At the GGA-PBEsol level, ZrTa2Mo3C6 in P2/m, no. 10 shows a unit cell dimension a of 5.422 Å, a cell parameter along the b axis of 3.121 Å, a c lattice constant of 7.678 Å, a calculated density of 10.39 g/cm³, a mean nearest-neighbour (NN) spacing of 2.176 Å and a β angle of the conventional unit cell of 90.16 degrees. According to GGA-PBE, Ga4As2NSb in Pm, no. 6 has an E_f of -0.12 eV atom⁻¹. According to GGA-PBE, PdNi2 in Immm, no. 71 (ε_[001] = -0.75%, uniaxial) has a unit cell dimension a of 2.652 Å, a cell parameter along the b axis of 3.589 Å, a c lattice constant of 7.870 Å, a calculated density of 9.924 g/cm³, a mean nearest-neighbour (NN) spacing of 2.551 Å and a shortest Pd–X distance (X in the first shell) of 2.574 Å. At the vdW-DF-cx level, RuNiAl2 in Cmmm, no. 65 (P4/mmm-ordered, unlike-pair fraction 67%) shows a V/N of 12.5 Å³/atom. According to PBE0, SrCaTi2O6 in Cmcm, no. 63 (biaxially strained by +2% in the (001) plane) has a calculated band gap Eg of 4.16 eV. According to SevenNet-0 (machine-learned potential), K2TiTeO6 in Amm2, no. 38 has a V/N of 12.9 Å³/atom. At the r²SCAN level, Zr3CN2 in C2/m shows a ⟨d⟩ from the Zr site to its 6 NNs of 2.316 Å. In experiments on GeSb2Te4 (layered tetradymite-like, R-3m), the formation enthalpy is -79.14 kJ/mol (298 K, silver-saturated, extrapolated from 455-505 K, EMF of galvanic cells). At the GGA-PBE level, GeSb2Te4 in I-4m2, no. 119 shows an E_f of -0.01 eV atom⁻¹. Experimentally, SnO2 (P42/mnm) at ambient pressure has a density of 6.95 g/cm³ (298 K). Experimentally, SnO2 (rutile, P42/mnm) at ambient pressure has a = 4.734, c = 3.185 Å. At the GGA-PBEsol level, rutile SnO2 in P42/mnm (at 8 GPa) shows a unit cell dimension a of 4.698 Å, a c lattice constant of 3.195 Å, a calculated density of 7.100 g/cm³, a mean nearest-neighbour (NN) spacing of 2.031 Å, a shortest Sn–X distance (X in the first shell) of 2.031 Å and a longest center-to-vertex distance in the Sn coordination polyhedron of 2.054 Å. According to PET-MAD-S 1.6 (machine-learned potential), In3AlN2Sb2 in Pmm2 has a V/N of 22.0 Å³/atom. At the PET-OMAD-S (machine-learned potential) level, In2Ga3AlP6 in Cm, no. 8 shows an E_f of -0.35 eV atom⁻¹. As measured, unstrained Mn4N (Pm-3m) has a saturation moment per atom of 0.2 μB (0 K). According to GGA-PBEsol, Mn4N in Pm-3m, no. 221 (biaxially strained by -1.2% in the (111) plane) has a total magnetic moment per atom of 0.32 Bohr magnetons per atom.